DFT results

hydroxylated α-Al2O3(0001), with 15.3 bridging OH per nm², band of the bend of OH bonded to two Al (the 2nd highest in wavenumber of 4 such; 2 modes per cell) at the reacting site after the step O-H* + MoF6 → O-MoF5* + HF, 1.4 nm² cell | r2SCAN+rVV10 (remark: such values missed their lab check in r2SCAN+rVV10; the product may have lower forms) | harmonic wavenumber of the band's lowest mode 853 cm-1 | harmonic wavenumber of the band's highest mode 867 cm-1
hydroxylated α-cristobalite SiO₂(101) (single silanols, 4.9 OH/nm²), band of the C-O stretch of O bonded to C and Hf (mixed with the rock of CH3 bonded to C; the lower in wavenumber of 2 such; 2 modes per cell) at the reacting site after the step O-H* + Hf(OiPr)4 → O-Hf(OiPr)3* + iPrOH, 1.6 nm² supercell | r2SCAN+rVV10 (remark: such values missed their lab check in r2SCAN+rVV10; the product may have lower forms) | harmonic wavenumber of the band's lowest mode 992 cm-1 | harmonic wavenumber of the band's highest mode 1022 cm-1 | harmonic wavenumber (as seen by a field normal to the surface) 1017 cm-1 | harmonic wavenumber (as seen by a field parallel to the surface) 996 cm-1